Computed values

We ran LDA on HfTe2 (P-3m1) (remark: doubtful: it includes the strain energy of another functional's geometry) and found that its energy of formation is -0.80 eV/atom.

When ZrSiN<sub>2</sub>O (Cm, #8) is calculated with PBE, the energy of formation is -1.68 eV/atom.

When cubic BaSnO3 (Pm-3m) (started as Pm-3m) is calculated with MACE-MPA-0 (machine-learned potential), the energy of formation is -2.33 eV/atom.

When ZnSiSb<sub>2</sub> (R3m, #160) is calculated with LAK (remark: doubtful: it includes the strain energy of another functional's geometry), the energy of formation is 0.06 eV/atom.

We ran MACE-MPA-0 (machine-learned potential) on Hf3SnO8 (Amm2) and found that its energy of formation is -3.16 eV/atom.

We ran r²SCAN on ordered Hf<sub>0.5</sub>Zr<sub>0.25</sub>Ti<sub>0.25</sub>Si (Pm, #6) and found that its energy of formation is -0.85 eV/atom.

When Ge<sub>3</sub>Hf<sub>3</sub>N<sub>8</sub> (Pm, #6) is calculated with LDA, the energy of formation is -0.93 eV/atom.

We ran PBE+D3(BJ) on B4N2PAs (Imm2) and found that its energy of formation is 0.44 eV/atom.